Calculated properties

tetragonal MgNiP (I4/mmm) by PET-OMat-S (machine-learned potential) (remark: without LO-TO splitting) => highest phonon wavenumber at q = 0 (without LO–TO splitting) 360 1/cm